At the r2SCAN level, Sr₅Si₂N₆ (space group C2/m) shows a conduction-band effective mass of 0.47 m_e.
According to r2SCAN+U, Na2MoF5 (space group C2/c) has a conduction-band effective mass of 1.90 m_e.
At the r2SCAN+U level, Pb₂V₃O₉ (space group Cc) shows a conduction-band effective mass of 3.80 m_e.
According to r2SCAN, La₃Ge₆N₁₁ (space group P4bm) has a conduction-band effective mass of 1.50 m_e.
At the r2SCAN+rVV10 level, Rb₂NbBr₄Cl₂ (space group I4/mmm) shows a conduction-band effective mass of 1.90 m_e.
At the r2SCAN+rVV10 level, BeN6O14 (space group Fdd2) shows a conduction-band effective mass of 34.00 m_e.
At the r2SCAN+rVV10 level, C₁₈H₁₅Br₂NO₂ (space group Pc) shows a conduction-band effective mass of 9.00 m_e.
According to r2SCAN+rVV10, C₁₀H₆N₂S₃ (space group P2₁) has a conduction-band effective mass of 4.90 m_e.
According to r2SCAN, Na6CuF12 (space group R-3) has a conduction-band effective mass of 3.70 m_e.
According to r2SCAN, MnPaTeS₂ (space group P2₁/m) has a conduction-band effective mass of 12.00 m_e.
According to r2SCAN+rVV10, C₁₄H₂₆N₂O₁₂Zn (space group P-1) has a conduction-band effective mass of 5.60 m_e.
At the r2SCAN level, RbHS₂O₇ (space group P2₁/c) shows a conduction-band effective mass of 0.65 m_e.
According to r2SCAN, Ni2In-type SrH₂ has a conduction-band effective mass of 0.45 m_e.
According to r2SCAN+U+rVV10, Fr₄FeSbCl₁₂ (space group P4/mmm) has a conduction-band effective mass of 1.90 m_e.
According to r2SCAN, CaCd₃O₄ (space group Cmmm) has a conduction-band effective mass of 0.21 m_e.
At the r2SCAN level, Sr₂AgWO₆ (space group C2/m) shows a conduction-band effective mass of 2.60 m_e.
At the r2SCAN+rVV10 level, CsPaSe2Cl (space group P21/m) shows a conduction-band effective mass of 26.00 m_e.
At the r2SCAN+rVV10 level, (P₃N₅H₅Cl₄)(P₂O₂NCl₄) (space group P-1) shows a conduction-band effective mass of 5.90 m_e.
At the r2SCAN+rVV10 level, Rb₂TiI₂Cl₄ (space group I4/mmm) shows a conduction-band effective mass of 2.90 m_e.
According to r2SCAN, YGaIrO₆ (space group P-31c) has a conduction-band effective mass of 2.00 m_e.
According to r2SCAN, Na₃OsN₃ (space group Cmcm) has a conduction-band effective mass of 3.40 m_e.
At the r2SCAN level, Fe₂CrSe₄ (space group Cm) shows a conduction-band effective mass of 3.30 m_e.
According to r2SCAN+rVV10, C₁₆H₁₂MnN₈ (space group C2/c) has a conduction-band effective mass of 7.70 m_e.
According to r2SCAN+rVV10, C₁₄H₁₈ClN₃O₄ (space group P-1) has a conduction-band effective mass of 28.00 m_e.